[DFT-PBEsol] Ag2ThNa2Se4(001) surface (C2/m), 6.9 Å film: electron affinity (EA) = 2.43 eV
[optB86b-vdW] ZnHgCdSe3(010) surface (Cm), 6.3 Å film: electron affinity (EA) = 4.45 eV
[DFT-HSE06] AlGa4Sb5(100) surface (I-4), 9.7 Å film: electron affinity (EA) = 4.07 eV
[SOGGA] Li3Cs2Br5(010) surface (C2/m), 8.7 Å film: electron affinity (EA) = 1.76 eV
[DFT-r2SCAN] Sr4O3F2(010) surface (C2/m), 5.4 Å film: electron affinity (EA) = 1.34 eV
[HISS+SOC] CuSe2Cl (P2_1/c), ultrathin sheet, 1 layer: electron affinity (EA) = 4.61 eV
[HSE06+D3] SbS2 (C2/m), ultrathin sheet, 2 layers: electron affinity (EA) = 3.24 eV
[WC] SnNiO3(10-11) surface (R-3), 8.6 Å film: electron affinity (EA) = 5.66 eV
[DFT-r2SCAN] Mg2CaS3(010) surface (Immm), 10.8 Å film: electron affinity (EA) = 1.70 eV
[DFT-PBEsol] MgAgInSe3 (Cm), (010) surface, 8.5 Å film: electron affinity (EA) = 4.32 eV
[DFT-HSE06] AgBGeO4(100) surface (I-4), 4.9 Å film: electron affinity (EA) = 2.61 eV
[r²SCAN+D3(BJ)] Ga4InAs4Sb(010) surface (Imm2), 8.3 Å film: electron affinity (EA) = 3.88 eV
[DFT-r2SCAN] ZnBi2O6 (P-31m), (11-20) surface, 10.9 Å film: electron affinity (EA) = 7.12 eV
[DFT-HSE06] AlGaBAs3(010) surface (Cm), 3.8 Å film: electron affinity (EA) = 3.46 eV
[MGGAC] LiSbO3 (R-3c), (11-20) surface, 7.8 Å film: electron affinity (EA) = 5.92 eV
[DFT (LDA)] TlCaTeI (R3m), ultrathin sheet, 2 layers (remark: doubtful): electron affinity (EA) = 5.19 eV
[r²SCAN+rVV10] PbI2 (P3m1), ultrathin sheet, 4 layers: electron affinity (EA) = 3.76 eV
[MVS] LaO2(010) surface (C2/m), 10.2 Å film: electron affinity (EA) = 0.50 eV
[DFT-HSE06] CaRbCl3(100) surface (P4/mbm), 11.0 Å film: electron affinity (EA) = 1.89 eV
[DFT-PBEsol] CdO, (110) slab, about 11 Å thick, with Zn for the outermost Cd: electron affinity (EA) = 5.32 eV
[DFT-PBEsol] Mo3W2S9Se, ultrathin sheet (remark: doubtful): electron affinity (EA) = 3.92 eV
[sX-LDA] Ge2Si10H3, ultrathin sheet, with Br for the outermost H: electron affinity (EA) = 4.99 eV
[DFT (LDA)] CdNa2STe(11-20) surface (P3m1), 11.4 Å film: electron affinity (EA) = 3.40 eV
[SCAN+rVV10] Pb2HgS3 (C2/m), (100) surface, 6.0 Å film: electron affinity (EA) = 4.35 eV
[HISS+SOC] Ba2SeTe(110) surface (P4/mmm), 10.1 Å film: electron affinity (EA) = 2.22 eV
[DFT-HSE06] Li2CaBr4 (C2/m), (110) surface, 12.1 Å film: electron affinity (EA) = 2.18 eV
[r²SCAN+D3(BJ)] AsSBr (P2_1/m), ultrathin sheet, 2 layers: electron affinity (EA) = 4.80 eV
[DFT-HSE06] GaIn2P2As(100) surface (I-4m2), 6.1 Å film: electron affinity (EA) = 4.54 eV
[DFT-HSE06] VGaO3 (Cmcm), (010) surface, 18.1 Å film (remark: not the ground state; doubtful: the cells may be in different spin or electronic states, so their differences needn't come from the stated change): electron affinity (EA) = 2.41 eV
[DFT-PBEsol] CdLiBO3(110) surface (P-1), 13.1 Å film: electron affinity (EA) = 2.82 eV
[HSE06+D3(BJ)] Mo4WS10 (Cm), ultrathin sheet, 1 layer: electron affinity (EA) = 4.16 eV
[DFT (LDA)] SiSe (Cmc2_1), ultrathin sheet, 2 layers: electron affinity (EA) = 4.11 eV